At the r²SCAN level, Ba6Pt2N (P21/c) shows a heat of formation of -0.61 eV per atom.
According to r2SCAN+rVV10, Hf2Te3 (C2/m) has a number of electrons in occupied 5d states per Hf atom of 3.1, a mean energy of the filled hafnium 5d states measured from the Fermi level of -3.10 eV, a number of electrons in occupied 5s states per Te atom of 1.7, a mean energy of the filled tellurium 5s states measured from the Fermi level of -12.20 eV, a number of electrons in occupied 5p states per Te atom of 4.4 and a mean energy of the filled tellurium 5p states measured from the Fermi level of -3.89 eV.
At the r²SCAN level, YCuPH (P4/nmm) shows a number of electrons in occupied 1s states per H atom of 1.2 and a mean energy of the filled hydrogen 1s states measured from the Fermi level of -5.17 eV.
According to r²SCAN, Ti2Ge (Pnma) has a closest Ti–Ge contact distance of 2.67 Å.